With r²SCAN, we obtain for the (100) face of Bi2Ca2Sr2O (Imm2) (d_slab = 7.2 Å) a surface energy of 0.83 J/m².
With r²SCAN, we obtain for Hf incorporated on the Nb sublattice (Hf(Nb)) in Nb2TaP3 (P-6m2) (site fraction 1/8) (remark: doubtful: it includes the strain energy of another functional's geometry) a substitution energy E_sub of -0.05 eV.
With LDA, we obtain for the (010) face of PtIrSi2 (Pmc21) (d_slab = 6.0 Å) a density of electronic states g(E) within roughly 0.2 eV on either side of the Fermi level of 0.427 states/eV per atom.
Calculations on the (101) surface of YTi2Ga4 (I4/mmm) (8.3 Å film) with optB88-vdW yield a calculated bandgap energy of 0.00 eV.
Calculations on the (11-20) face of NiFe2CrTi4 (R3m) (d_slab = 6.3 Å) with GGA-PBE (remark: doubtful) yield a work function φ of 4.38 eV.
Calculations on HfZr3Si3Ge (Pm) with GGA-PBE yield a density of electronic states g(E) within roughly 0.4 eV on either side of the Fermi level of 0.315 states/eV per atom.
Calculations on ordered Sn0.2Ge0.8Te (Cm) with GGA-PBEsol yield a formation energy from the elements of -0.14 eV per atom.
Calculations on a neutral La-on-Y antisite (site 1 of 2) in LaY3P4 (I4/mmm) (32-atom cell, from the pure elements) with PET-MAD-S 1.6 (machine-learned potential) yield an E_form of 0.17 eV.